Computed values

crystal; space group; theory; shear modulus [GPa]; Young's modulus [GPa]
VO(PO4); C2; r2SCAN; 46; 103